When cubic ZrTi$_{3}$Ni$_{4}$Ge$_{4}$ [P$\bar{4}$3m] is calculated with MACE-MPA-0+D3(BJ) (machine-learned potential), the shear modulus (VRH average) is 73.87 GPa, the E$_{Hill}$ is 191.1 GPa, the maximum zone-centre vibrational frequency of the computational cell is 291.7 cm⁻¹, the formation energy referenced to the F$\bar{4}$3m phases of TiNiGe and ZrNiGe is 6.977 meV atom⁻¹, the Hill-averaged Poisson ratio is 0.293 and the polycrystalline longitudinal sound velocity is 6.017 km s⁻¹.

We ran SevenNet-l3i5 (machine-learned potential) on monoclinic Ca$_{5}$MgTe$_{4}$S$_{2}$ [C2/m] and found that its shear modulus (VRH average) is 22.04 GPa, its E$_{Hill}$ is 56.24 GPa, its maximum zone-centre vibrational frequency of the computational cell is 232.7 cm⁻¹, its Hill-averaged Poisson ratio is 0.276, its polycrystalline longitudinal sound velocity is 4.293 km s⁻¹ and its transverse wave speed c$_{T}$ in a polycrystalline solid is 2.389 km s⁻¹.

When tetragonal Sc$_{8}$Co$_{3}$Au$_{3}$Cu$_{2}$ [I4/mmm] is calculated with PET-OMat-S (machine-learned potential), the shear modulus (VRH average) is 33.92 GPa, the E$_{Hill}$ is 91.28 GPa, the maximum zone-centre vibrational frequency of the computational cell is 252.2 cm⁻¹, the formation energy referenced to the P4/mmm phases of Sc$_{4}$Au$_{3}$Cu and Sc$_{4}$Co$_{3}$Cu is 49.85 meV atom⁻¹, the Hill-averaged Poisson ratio is 0.346 and the polycrystalline longitudinal sound velocity is 4.403 km s⁻¹.

When tetragonal Cd$_{3}$Hg$_{2}$S$_{4}$Se [I$\bar{4}$m2] is calculated with PET-MAD-S 1.6+D3(BJ) (machine-learned potential), the shear modulus (VRH average) is 13.23 GPa, the E$_{Hill}$ is 36.90 GPa, the C$_{11}$ is 81.42 GPa, the C$_{12}$ is 39.81 GPa, the C$_{13}$ is 53.77 GPa and the C$_{33}$ is 66.84 GPa.

When orthorhombic Ga$_{4}$SnSb$_{2}$Te [Fmm2] is calculated with MACE-MPA-0+D3(BJ) (machine-learned potential), the shear modulus (VRH average) is 18.87 GPa, the E$_{Hill}$ is 50.23 GPa, the Hill-averaged Poisson ratio is 0.331, the polycrystalline longitudinal sound velocity is 3.682 km s⁻¹, the transverse wave speed c$_{T}$ in a polycrystalline solid is 1.852 km s⁻¹ and the Θ$_{D}$ (elastic) is 201.3 K.

We ran DFT-r2SCAN on SrCa3Au2P2 [Cm] and found that its shear modulus (VRH average) is 17.53 GPa, its E$_{Hill}$ is 45.54 GPa, its formation energy referenced to the R3m phases of Sr$_{2}$AuP and Ca$_{2}$AuP is 5.901 meV atom⁻¹, its Hill-averaged Poisson ratio is 0.298, its polycrystalline longitudinal sound velocity is 3.532 km s⁻¹ and its transverse wave speed c$_{T}$ in a polycrystalline solid is 1.893 km s⁻¹.

We ran PET-OMat-S (machine-learned potential) on tetragonal ScMnS$_{2}$ [P4/mmm] and found that its shear modulus (VRH average) is 43.11 GPa, its E$_{Hill}$ is 111.2 GPa, its formation energy referenced to the Fm$\bar{3}$m phases of ScS and MnS is -30.46 meV atom⁻¹, its Hill-averaged Poisson ratio is 0.290, its polycrystalline longitudinal sound velocity is 6.094 km s⁻¹ and its transverse wave speed c$_{T}$ in a polycrystalline solid is 3.316 km s⁻¹.

When Ti6CBi2 [I4/mmm] is calculated with MACE-MPA-0 (machine-learned potential) (remark: doubtful: it relaxed to a cell whose proportions differ from the given one's by over 8%), the shear modulus (VRH average) is 37.47 GPa, the E$_{Hill}$ is 101.7 GPa, the C$_{11}$ is 157.5 GPa, the C$_{12}$ is 95.87 GPa, the C$_{13}$ is 109.5 GPa and the C$_{33}$ is 128.3 GPa.

When orthorhombic CuSbTe [Pnma] is calculated with DFT-r2SCAN, the shear modulus (VRH average) is 22.65 GPa, the E$_{Hill}$ is 59.24 GPa, the Hill-averaged Poisson ratio is 0.307, the polycrystalline longitudinal sound velocity is 3.659 km s⁻¹, the transverse wave speed c$_{T}$ in a polycrystalline solid is 1.929 km s⁻¹ and the Θ$_{D}$ (elastic) is 210.3 K.

When rhombohedral CdZn$_{3}$Se$_{3}$Te [R3m] is calculated with Stillinger-Weber (force field), the shear modulus (VRH average) is 30.66 GPa, the E$_{Hill}$ is 79.51 GPa, the C$_{11}$ is 106.8 GPa, the C$_{12}$ is 43.37 GPa, the C$_{13}$ is 42.44 GPa and the C$_{33}$ is 117.0 GPa.

We ran PET-OMat-S (machine-learned potential) on LaScNi4 [P6/mmm] and found that its shear modulus (VRH average) is 23.23 GPa, its E$_{Hill}$ is 64.53 GPa, its C$_{11}$ is 151.4 GPa, its C$_{12}$ is 103.4 GPa, its C$_{13}$ is 76.72 GPa and its C$_{33}$ is 98.39 GPa.

We ran PET-OMat-S (machine-learned potential) on triclinic LaPd$_{8}$In$_{2}$ [P$\bar{1}$] and found that its shear modulus (VRH average) is 29.89 GPa, its E$_{Hill}$ is 82.52 GPa, its Hill-averaged Poisson ratio is 0.380, its polycrystalline longitudinal sound velocity is 3.852 km s⁻¹, its transverse wave speed c$_{T}$ in a polycrystalline solid is 1.694 km s⁻¹ and its Θ$_{D}$ (elastic) is 218.6 K.

When orthorhombic CaPdIn$_{2}$ [Cmcm] is calculated with MACE-MPA-0 (machine-learned potential), the shear modulus (VRH average) is 24.08 GPa, the E$_{Hill}$ is 62.64 GPa, the Hill-averaged Poisson ratio is 0.301, the polycrystalline longitudinal sound velocity is 3.552 km s⁻¹, the transverse wave speed c$_{T}$ in a polycrystalline solid is 1.896 km s⁻¹ and the Θ$_{D}$ (elastic) is 220.8 K.

We ran PET-OMAD-S (machine-learned potential) on hexagonal NaLi$_{3}$B$_{4}$C$_{4}$ [P$\bar{6}$m2] and found that its shear modulus (VRH average) is 110.2 GPa, its E$_{Hill}$ is 260.9 GPa, its C$_{11}$ is 512.4 GPa, its C$_{12}$ is 120.9 GPa, its C$_{13}$ is -10.83 GPa and its C$_{33}$ is 199.3 GPa.

We ran DFT-PBEsol on rhombohedral HgZn$_{3}$Se$_{2}$Te$_{2}$ [R3m] and found that its shear modulus (VRH average) is 20.42 GPa, its E$_{Hill}$ is 54.17 GPa, its C$_{11}$ is 80.87 GPa, its C$_{12}$ is 36.18 GPa and its C$_{13}$ is 34.27 GPa.

When Co4Pt5Zn [P4/mmm] is calculated with MACE-MPA-0 (machine-learned potential), the shear modulus (VRH average) is 97.89 GPa, the E$_{Hill}$ is 256.9 GPa, the C$_{11}$ is 400.8 GPa, the C$_{12}$ is 109.2 GPa, the C$_{13}$ is 185.7 GPa and the C$_{33}$ is 295.2 GPa.